Simulation summary

Compound	Case	Functional	Remark	Share of the conduction band edge on Ti [%]	Spin splitting of the conduction band edge (minority minus majority) [eV]
β-Ga2O3 (C2/m) with Ti on 2.5% of the Ga sites (9.5×10²⁰ cm⁻³)	periodic array of neutral dopants, site beside 6 O, at the undoped r2SCAN lattice, no spin-orbit coupling	DFT-r2SCAN	not checked against measurements; dopant states pin the Fermi level, so the carrier count is an estimate	0.9	0.008
InGaZnO4 (R3m) with Ti on 11.1% of the Zn sites (1.4×10²¹ cm⁻³)	crystal with Ga and Zn in separate layers, periodic array of neutral dopants, at the undoped r2SCAN lattice, no spin-orbit coupling	DFT-r2SCAN	not checked against measurements; dopant states pin the Fermi level, so the carrier count is an estimate	0.5	0.008
InGaZnO4 (R3m) with Ti on 25% of the In sites (3.1×10²¹ cm⁻³)	crystal with Ga and Zn in separate layers, periodic array of neutral dopants, at the undoped r2SCAN lattice, no spin-orbit coupling	DFT-r2SCAN	not checked against measurements; dopant states pin the Fermi level, so the carrier count is an estimate	3.6	0.037